First-principles data

- tetragonal Ni2RuW5 (P-4m2): PET-OMat-S (machine-learned potential) atomic volume 14.6 Å3/atom
- PNO2F6 (C2/m), +2% biaxial strain in the (001) plane: BLYP+D3(BJ) (remark: doubtful) hole conductivity effective mass (directional harmonic mean) 7.468 m₀
- WTaMoRu5 (Cm): PET-OMat-S (machine-learned potential) atomic volume 14.9 Å3/atom
- rhombohedral OsLiF6 (R-3): DFT-LDA highest spin moment of any atom 2.119 μB
- rhombohedral Zn2Co3Nb2 (R-3m), antiferromagnetic order between adjacent (10-10) planes: HISS (remark: doubtful: the cells may be in different spin or electronic states, so their differences needn't come from the stated change) DOS within ~0.4 eV of EF 0.341 states/eV per atom, highest spin moment of any atom 1.905 μB
- tetragonal MoZr3CN3 (P4/mmm): MACE-MPA-0 (machine-learned potential) (remark: without LO-TO splitting) highest optical phonon frequency at Γ 468 cm-1
- tetragonal Ga4AgCuNi6 (I4/mmm): HSE06 hybrid DFT calculated Eg 0.00 eV
- SbSe2 (C2/m), -1% biaxial strain in the (001) plane: r²SCAN+D3(BJ) hole conductivity effective mass (directional harmonic mean) 0.269 m₀, energy difference ΔE with respect to the unstrained lattice 1.506 meV/atom, avg. in-plane stress (+ = tension) -0.887 GPa
- cubic GaCo3 (Fm-3m): DFT (PBEsol) calculated Eg 0.00 eV
- monoclinic PbGe7SeTe7 (Cm), [100] axis strained uniaxially by -4.5%: PBE0 calculated Eg 1.26 eV
- hexagonal Zn4Li6Sr (P-6m2): HSE06 hybrid DFT E_f -0.09 eV/atom
- orthorhombic AgCNO (Pnnm): r2SCAN meta-GGA E_f -0.21 eV/atom
- triclinic C16H48Ge4Tl2P2 (P-1): HSE06+D3 ρ_calc 2.210 g/cm3, nearest-neighbor distance averaged over all atoms 1.202 angstrom, unit cell dimension a 9.204 angstrom, lattice parameter b 9.420 angstrom, cell parameter along the c axis 9.697 angstrom, average of the 2 shortest interatomic distances from the Tl site 2.209 angstrom
- rhombohedral Cd7STe6 (R3m), ε_biax = +1% in the (0001) plane, all other strains zero: HSE06 hybrid DFT calculated Eg 1.20 eV
- hexagonal BaHSeI (P6_3mc): HSE06 hybrid DFT atomic volume 36.1 Å3/atom
- tetragonal AgLiNi4Zr4 (P4/m): SOGGA DOS within ~0.4 eV of EF 0.754 states/eV per atom
- monoclinic VNb2N3 (Cm), [100] axis strained uniaxially by +1.2%: r2SCAN meta-GGA DOS within ~0.4 eV of EF 0.258 states/eV per atom, energy difference ΔE with respect to the unstrained lattice 2.328 meV/atom, axial stress under uniaxial loading (tensile positive) 6.446 GPa
- MgHfRh4Zn2 (P4/mmm): PBEsol+DMFT largest persistent d-electron local moment in the paramagnet 0.042 μB, max. instantaneous d moment 1.096 μB, quasiparticle mass enhancement factor m*/mb 1.095
- NiBiNO (P4/nmm): HSEsol calculated Eg 0.00 eV
- monoclinic IrFe2Mn3Si6 (C2/m): SevenNet-0 (machine-learned potential) GH 48.61 GPa, modulus of elasticity (Hill average) 136.0 GPa, Voigt-Reuss-Hill Poisson ratio ν_VRH 0.399, longitudinal wave speed cL in a polycrystal 6.132 km/s, polycrystalline shear wave velocity 2.511 km/s, elastic-constant Debye temperature TD 375.6 K
- tetragonal NbS (I4_1md): rSCAN DOS within ~0.2 eV of EF 0.545 states/eV per atom, average vF 4.723 10⁵ m/s
- Ga3AlBAs5 (R3m): r2SCAN meta-GGA incompressibility 79 GPa
- Pd7Cd (Fm-3m), +2.4% biaxial strain in the (110) plane: vdW-DF3-opt1 atomic volume 15.6 Å3/atom
- rhombohedral HfLaP2 (R-3m): r2SCAN meta-GGA (remark: without LO-TO splitting) highest optical phonon frequency at Γ 341 cm-1